DFT results

PbS (#11), 6 GPa by HLE16 → relative permittivity εr (electronic contribution, averaged over directions) 8.599, directionally averaged long-wavelength refractive index 2.933; vs observed: PbS (Fm-3m) at ambient pressure: refractive index = 4.29 (at 619.9 nm); PbS (NaCl type, Fm-3m) at ambient pressure: electronic permittivity = 18.4 (77 K)
ZrTlLiF6 (#149), lattice fixed to that of LiTlTiF6 by WC → calculated band-gap energy 5.26 eV
Na3Rb2CsSb2 (#166) by DFT (PBEsol) → electron effective mass 0.10 m_0
NiIr2 (#164), uniaxially strained by +2% along [11-20] by r2SCAN meta-GGA → ⟨ε⊥⟩ -0.522 %